{"compound": "NaSnBr3", "space_group": "Cmc21", "method": "r2SCAN+rVV10", "m_e* along a [m_e]": 0.32, "electron effective mass along [001] [m_e]": 0.93, "conduction-band effective mass along b [m_e]": 6.4}
{"compound": "orthorhombic YAg5Se4", "space_group": "Immm", "method": "r²SCAN", "m_e* along a [m_e]": 0.039, "electron effective mass along [001] [m_e]": 0.12, "conduction-band effective mass along b [m_e]": 0.15}
{"compound": "melilite-type Ca2BeSi2O7", "method": "r²SCAN", "m_e* in the ab plane [m_e]": 0.50, "electron effective mass along [001] [m_e]": 0.58}
{"compound": "rhombohedral Cs8AmO6", "space_group": "R-3", "method": "r2SCAN+rVV10", "m_e* in the ab plane [m_e]": 0.79, "electron effective mass along [001] [m_e]": 0.49}
{"compound": "orthorhombic Ba2ScAlTe5", "space_group": "Cmc21", "method": "r2SCAN+rVV10", "m_e* along a [m_e]": 0.28, "electron effective mass along [001] [m_e]": 0.80, "conduction-band effective mass along b [m_e]": 1.8}
{"compound": "triclinic C13H10O3S4", "space_group": "P-1", "method": "r2SCAN+rVV10", "electron mass 9° off the [011] direction [m_e]": 1.9, "m_n* at 9° to the bc-plane normal [m_e]": 15}
{"compound": "monoclinic NaNi(CO3)(SO4)", "space_group": "P21", "method": "r2SCAN+U", "electron effective mass perpendicular to the bc plane [m_e]": 12}
{"compound": "PbTe2", "space_group": "Pnnm", "method": "r2SCAN+rVV10", "electron effective mass along [001] [m_e]": 0.44, "m_e* along a [m_e]": 0.57, "conduction-band effective mass along b [m_e]": 0.58}